Calculated properties

At the r²SCAN + Boltzmann transport with a constant mean free path level, Lu5NiPb3 [P63/mcm] (r2SCAN structure) (remark: this method missed its lab check) shows a low-field Hall coefficient R_0 for H ∥ a at T = 295 K of -6.08 ×10⁻¹⁰ m³/C, a 295 K low-field ordinary Hall coefficient (B along c, electrons negative, holes positive) of -0.678 ×10⁻¹⁰ m³/C and a direction-averaged ordinary low-field Hall coefficient R_H at 295 K (negative for electrons) of -4.28 ×10⁻¹⁰ m³/C.

At the LAK + Boltzmann transport with a constant mean free path level, NbVP [Pnma, orthorhombic] (r2SCAN structure, axes b < a < c) (remark: the same calculation in r2SCAN missed its lab check) shows a low-field Hall coefficient R_0 for H ∥ a at T = 295 K of -2.84 ×10⁻¹⁰ m³/C, an ordinary Hall coefficient R_0 at 295 K in a weak field parallel to b (negative for electron-like carriers) of -1.03 ×10⁻¹⁰ m³/C, a 295 K low-field ordinary Hall coefficient (B along c, electrons negative, holes positive) of -1.12 ×10⁻¹⁰ m³/C and a direction-averaged ordinary low-field Hall coefficient R_H at 295 K (negative for electrons) of -1.66 ×10⁻¹⁰ m³/C.

According to r²SCAN + Boltzmann transport with a constant relaxation time, Lu₂NiSn₆ [Cmmm, orthorhombic] (r2SCAN structure, axes a < c < b) (remark: this method missed its lab check on Hall coefficients for a constant mean free path; a component's sign depends on the scattering that is assumed; so anisotropic that a polycrystal's value can lie far from the mean) has a low-field Hall coefficient R_0 for H ∥ a at T = 295 K of 2.09 ×10⁻¹⁰ m³/C, an ordinary Hall coefficient R_0 at 295 K in a weak field parallel to b (negative for electron-like carriers) of -0.074 ×10⁻¹⁰ m³/C, a 295 K low-field ordinary Hall coefficient (B along c, electrons negative, holes positive) of 0.198 ×10⁻¹⁰ m³/C and a direction-averaged ordinary low-field Hall coefficient R_H at 295 K (negative for electrons) of 0.737 ×10⁻¹⁰ m³/C.

At the PBEsol + Boltzmann transport with a constant mean free path level, Sc5Ge3 [P63/mcm] (r2SCAN structure) (remark: the same calculation in r2SCAN missed its lab check) shows a low-field Hall coefficient R_0 for H ∥ a at T = 295 K of -5.69 ×10⁻¹⁰ m³/C, a 295 K low-field ordinary Hall coefficient (B along c, electrons negative, holes positive) of -10.9 ×10⁻¹⁰ m³/C and a direction-averaged ordinary low-field Hall coefficient R_H at 295 K (negative for electrons) of -7.43 ×10⁻¹⁰ m³/C.

At the r²SCAN + Boltzmann transport with a constant mean free path level, Rb₂LaNb₂O₇ [Cmcm, orthorhombic] (r2SCAN structure, axes c < b < a) (remark: this method missed its lab check; the mean Hall coefficient's sign depends on the scattering that is assumed; may not be converged; so anisotropic that a polycrystal's value can lie far from the mean; numerically unsure, as it hardly conducts in one direction) shows a low-field Hall coefficient R_0 for H ∥ a at T = 295 K of -11.4 ×10⁻¹⁰ m³/C, an ordinary Hall coefficient R_0 at 295 K in a weak field parallel to b (negative for electron-like carriers) of -8.94 ×10⁻¹⁰ m³/C, a 295 K low-field ordinary Hall coefficient (B along c, electrons negative, holes positive) of -8.84 ×10⁻¹⁰ m³/C and a direction-averaged ordinary low-field Hall coefficient R_H at 295 K (negative for electrons) of -9.71 ×10⁻¹⁰ m³/C.

According to r²SCAN + Boltzmann transport with a constant mean free path, Zr₂Au [I4/mmm, tetragonal] (r2SCAN structure) (remark: this method missed its lab check; the lattice has imaginary phonons at 295 K in one or more functionals) has a low-field Hall coefficient R_0 for H ∥ a at T = 295 K of 4.98 ×10⁻¹⁰ m³/C, a 295 K low-field ordinary Hall coefficient (B along c, electrons negative, holes positive) of 0.807 ×10⁻¹⁰ m³/C and a direction-averaged ordinary low-field Hall coefficient R_H at 295 K (negative for electrons) of 3.59 ×10⁻¹⁰ m³/C.

According to RPBE + Boltzmann transport with electron-phonon scattering, LiRh3 [Imm2] (axes a < c < b) (remark: the same calculation in r2SCAN missed its lab check on Hall coefficients for a constant mean free path; so anisotropic that a polycrystal's value can lie far from the mean) has a low-field Hall coefficient R_0 for H ∥ a at T = 295 K of 1.06 ×10⁻¹⁰ m³/C, an ordinary Hall coefficient R_0 at 295 K in a weak field parallel to b (negative for electron-like carriers) of 1.37 ×10⁻¹⁰ m³/C, a 295 K low-field ordinary Hall coefficient (B along c, electrons negative, holes positive) of 1.76 ×10⁻¹⁰ m³/C, a direction-averaged ordinary low-field Hall coefficient R_H at 295 K (negative for electrons) of 1.40 ×10⁻¹⁰ m³/C and a phonon-limited μ_H at 295 K (from directional averages) of 11 cm² V⁻¹ s⁻¹.

According to r²SCAN + Boltzmann transport with a constant mean free path, Os4Al13 [C2/m] (r2SCAN structure, axes b < c < a) (remark: this method missed its lab check; so anisotropic that a polycrystal's value can lie far from the mean) has a direction-averaged ordinary low-field Hall coefficient R_H at 295 K (negative for electrons) of 8.65 ×10⁻¹⁰ m³/C.